Computed values

r2SCAN+rVV10 gives N-niobia in C2/m (-3.6% biaxial strain in (001), no Poisson relaxation) a strain energy Es of 43.32 meV per atom and an avg. in-plane stress (+ = tension) of -13.78 GPa.
PBEsol gives KHg4Bi3 in P4/mmm (-1.5% biaxial strain in the (001) plane) a strain energy Es of 2.234 meV per atom and an avg. in-plane stress (+ = tension) of -0.698 GPa.
PET-OMat-S+D3(BJ) (machine-learned potential) gives monoclinic Ba6SSe3Te2 in C2/m (ε_biax = -0.8% in the (100) plane) a strain energy Es of 1.475 meV per atom and an avg. in-plane stress (+ = tension) of -0.806 GPa.
r²SCAN predicts that monoclinic BaAgN in C2/c (+1.2% [010] uniaxial strain) has a strain energy Es of 0.530 meV per atom and a uniaxial stress (tension positive) of 0.698 GPa.
EAM (force field) predicts that orthorhombic PtAg3Cu4 in Pmm2 (ε_biax = +1% in the (100) plane) has a strain energy Es of 0.650 meV per atom and an avg. in-plane stress (+ = tension) of 0.682 GPa.
PBEsol gives A-lanthanum(III) oxide (applied [1-100]–[0001] shear of +1.5%) a strain energy Es of 0.725 meV per atom and a shear component of the stress tensor of 0.972 GPa.
MACE-MPA-0 (machine-learned potential) predicts that orthorhombic Zr2Te in Cmcm (ε_biax = +3% in the (010) plane) has a strain energy Es of 18.96 meV per atom and an avg. in-plane stress (+ = tension) of 4.434 GPa.
MACE-MPA-0 (machine-learned potential) gives tetragonal Nb7Sn in I4/mmm (ε_biax = +2.4% in the (110) plane) a strain energy Es of 14.13 meV per atom and an avg. in-plane stress (+ = tension) of 4.863 GPa.
r²SCAN predicts that rhombohedral ScCuO2 (+4.5% biaxial strain in (0001), no Poisson relaxation) has a strain energy Es of 41.82 meV per atom and an avg. in-plane stress (+ = tension) of 10.96 GPa.
PET-OMat-S (machine-learned potential) predicts that monoclinic Ga4Al2P3As3 in Pm (+3.6% [100] uniaxial strain) has a strain energy Es of 9.863 meV per atom and a uniaxial stress (tension positive) of 3.933 GPa.
PET-OMat-S (machine-learned potential) predicts that monoclinic Pb2YNbO6 in C2/m (ε_biax = +2.4% in the (001) plane) has a strain energy Es of 9.461 meV per atom and an avg. in-plane stress (+ = tension) of 4.201 GPa.
PET-OMat-S (machine-learned potential) gives monoclinic HfNbCoSi2 in C2/m (ε_biax = -1.5% in the (010) plane) a strain energy Es of 6.090 meV per atom and an avg. in-plane stress (+ = tension) of -4.396 GPa.
PBEsol predicts that tetragonal Ag8Ni in I4/mmm (+3% biaxial strain in (001), no Poisson relaxation) has a strain energy Es of 21.10 meV per atom and an avg. in-plane stress (+ = tension) of 6.561 GPa.
PBEsol gives rhombohedral SnGe4S3Te2 in R3m (ε_biax = +2.4% in the (0001) plane) a strain energy Es of 7.763 meV per atom and an avg. in-plane stress (+ = tension) of 2.293 GPa.
MACE-MPA-0 (machine-learned potential) gives Cr4Ru in I4/m (-3% biaxial strain in the (100) plane, other dimensions held) a strain energy Es of 36.71 meV per atom and an avg. in-plane stress (+ = tension) of -17.52 GPa.
MACE-MPA-0 (machine-learned potential) gives hafnon (hafnium(IV) silicate) (ε_biax = +0.5% in the (001) plane) a strain energy Es of 0.648 meV per atom and an avg. in-plane stress (+ = tension) of 1.854 GPa.
SevenNet-l3i5 (machine-learned potential) predicts that orthorhombic Ru3Pt in Imm2 (applied [100]–[010] shear of +4.5%) has a strain energy Es of 6.221 meV per atom and a shear component of the stress tensor of 3.057 GPa.
PET-OMat-S (machine-learned potential) predicts that Re3Ir in Pm-3m (-2% biaxial strain in the (001) plane) has a strain energy Es of 18.26 meV per atom and an avg. in-plane stress (+ = tension) of -10.43 GPa.
MEAM (force field) gives tetragonal CrFe2Ni5 in I4/mmm (ε_biax = -1% in the (001) plane) a strain energy Es of 1.841 meV per atom and an avg. in-plane stress (+ = tension) of -2.625 GPa.
SevenNet-0+D3(BJ) (machine-learned potential) predicts that epsilon-Bi2O3 in Pccn (+1% uniaxial strain along [100]) has a strain energy Es of 0.160 meV per atom and a uniaxial stress (tension positive) of 0.289 GPa.
MACE-MPA-0 (machine-learned potential) gives rhombohedral CuScSeTe in R3m (-4.5% [11-20] uniaxial strain) a strain energy Es of 5.852 meV per atom and a uniaxial stress (tension positive) of -1.456 GPa.
r²SCAN gives monoclinic dibismuth tetroxide in C2/c (+3% biaxial strain in (001), no Poisson relaxation) a strain energy Es of 15.43 meV per atom and an avg. in-plane stress (+ = tension) of 5.716 GPa.
PET-OMat-S (machine-learned potential) gives Sr4In2Zn6Sn3Ge5 in Fmm2 (+1.5% biaxial strain in the (001) plane) a strain energy Es of 2.187 meV per atom and an avg. in-plane stress (+ = tension) of 0.991 GPa.
BEEF-vdW gives AlB2-type chromium diboride (ε_biax = +3% in the (0001) plane) (remark: doubtful) a strain energy Es of 24.68 meV per atom and an avg. in-plane stress (+ = tension) of 16.46 GPa.